Simulation summary

We ran a search for other structures (r²SCAN, from learned potentials' guesses) on FeB2 in Pnma and found that its ΔE from this crystal to the lowest-energy alternative found by structure search is 25 meV per atom.
We ran a search for other structures (r²SCAN+rVV10, from learned potentials' guesses) on Hf3Ir in I-42m and found that its ΔE from this crystal to the lowest-energy alternative found by structure search is 36 meV per atom.
When Rb3Au4 in Cmcm is calculated with a search for other structures (r²SCAN+rVV10, from learned potentials' guesses), the ΔE from this crystal to the lowest-energy alternative found by structure search is 9 meV per atom.
We ran a search for other structures (HSE06, from learned potentials' guesses) on Na<sub>3</sub>O<sub>6</sub>SbZn<sub>2</sub> in #12 and found that its ΔE from this crystal to the lowest-energy alternative found by structure search is 16 meV per atom.
We ran a search for other structures (HSE06, from learned potentials' guesses) on AgAsGa<sub>2</sub>Se<sub>2</sub> in #119 and found that its ΔE from this crystal to the lowest-energy alternative found by structure search is 15 meV per atom.